compound & symmetry & system & method & remark & result \\
\hline
AgAuCuPSe4 & I-4 & - & MACE-MPA-0 (machine-learned potential) & - & largest normal-mode wavenumber at the simulation cell's Brillouin-zone center 293.5 cm⁻¹ \\
IrIn2 & I4/mcm & - & LDA (VWN) & doubtful & density of states within about 0.2 eV of the Fermi energy 0.543 states/eV per atom \\
Zn3IrSn8 & Pm-3m & - & DFT-r2SCAN & without LO-TO splitting & highest-frequency Γ mode without LO–TO splitting 152 cm⁻¹ \\
TiPt2Se6 & P-3m1 & - & r²SCAN+D3(BJ) & - & a-axis length 3.672 Å; lattice parameter c 16.65 Å; mass per unit volume 7.789 g cm⁻³; nearest-neighbor distance averaged over all atoms 2.526 Å; min. Se–1NN distance 2.498 Å; largest Se–ligand distance in the first coordination shell 2.578 Å \\
Y2CoRu3P4 & C222 & +1% biaxial strain in the (001) plane & DFT-r2SCAN & - & frequency of the lowest Γ-point optical mode (negative values denote imaginary frequencies) 99.34 cm⁻¹ \\
BaSr2BPO3 & P6_3mc & - & DFT-PBEsol & - & speed of sound (shear waves, polycrystal) 2.844 km/s; elastic-constant Debye temperature T_D 348.7 K \\
Cd2PdCuP2 & P-6m2 & - & DFT-HSE06 & without LO-TO splitting & highest-frequency Γ mode without LO–TO splitting 341 cm⁻¹ \\
ZrTaW2Si2 & Fmm2 & - & AM05 & doubtful: it includes the strain energy of another functional's geometry & enthalpy of formation -0.44 eV per atom \\
Ag2CdSnS2Se2 & Fmm2 & - & r²SCAN-L & - & calculated lowest direct bandgap 0.198 eV \\
Ca6Si2SO & C2/m & - & PBEsol+D3(BJ) & doubtful: the cell and its end members may not have kept one structure & E_mix (ref. Ca3SiO and Ca3SiS, both Imma) 33.18 meV atom⁻¹ \\
BaCuTe2 & I-4m2 & - & DFT-PBEsol & - & bulk modulus K 49 GPa \\
Ca2Ti2SnSiO10 & C2 & +2.25% biaxial strain in the (010) plane, other dimensions held & DFT-PBEsol & - & calculated band-gap energy 2.57 eV \\